Simulation summary

Within PBEsol+D3, In<sub>3</sub>GaPSb<sub>3</sub> (No. 25) (+2.25% equibiaxial strain in (001)) is found to have an energy relative to the unstrained cell of 6.241 meV/atom and a mean in-plane stress, positive in tension of 1.383 GPa.

Within PBE, MgCd<sub>2</sub>SSe<sub>2</sub> (No. 164) (remark: doubtful) is found to have a mean electronic relative permittivity of 9.033 and a long-wavelength refractive index (mean over directions) of 3.005.

NaYAsBr (R3m) (at 8 GPa) was studied in PET-OMAD-S (machine-learned potential), where its volume equals 22.2 Å³ per atom.

Within HSE06@PBE, a two-dimensional structure of gallium selenide (GaSe) (ε = +1.5% along the shortest lattice translation, zero transverse strain) is found to have a theoretical smallest direct gap of 2.700 eV.

Within PBEsol, a two-dimensional structure of tin selenide (SnSe) (same cell size and shape as GeSe) is found to have an ionization potential of 4.09 eV.

NaMgAs (No. 129) (2 GPa) was studied in WC, where its theoretical band gap equals 1.20 eV.

TaSnMo2Se8 (P-6m2) was studied in PBE+D3(BJ), where its density of states within about 0.4 eV of the Fermi level equals 0.372 states/eV per atom.

silver (Ag) (No. 225) was studied in PBEsol, where its density of states within about 0.2 eV of the Fermi level equals 0.263 states/eV per atom and its mean Fermi velocity equals 14.20 10⁵ m/s.

GeSi<sub>5</sub>N<sub>8</sub> (No. 82) (+1% equibiaxial strain in (110)) was studied in PBEsol, where its mean electron effective mass equals 0.69 electron masses.

Within r2SCAN, fluorite-type cobalt disilicide (No. 225) (+1% [111] uniaxial strain) is found to have a density of states within about 0.2 eV of the Fermi level of 0.334 states/eV per atom and a mean Fermi velocity of 7.719 10⁵ m/s.

Within PBEsol, HfPN<sub>3</sub> (No. 38) is found to have a formation energy of -1.00 eV per atom.

Within PBEsol, orthorhombic nickel germanide is found to have a density of states within about 0.4 eV of the Fermi level of 0.315 states/eV per atom.